clean W(110) vs. amorphous SiO2 with 4.1 OH/nm², initial uptake of (cyclopentadienyl)tris(dimethylamido)hafnium after the inhibitor 3-hexyne (100 Pa; a full layer wherever it stays), precursor at 10 Pa | transition-state theory on rev-vdW-DF2//r²SCAN+rVV10 (no better than guessing on published processes) (remark: this method missed its lab check on sticking probabilities; first steps on ideal surfaces, not a film's selectivity; one patch of a glass that a learned potential made; the slab has a lower form; this approach missed its lab check on selectivity; uptake on W(110) may be too low) | log10 of the W(110)/SiO2 uptake rate ratio at 150 °C: -34.4 | log10 of the W(110)/SiO2 uptake rate ratio at 250 °C: -29.9 | log10 of the W(110)/SiO2 uptake rate ratio at 350 °C: -26.8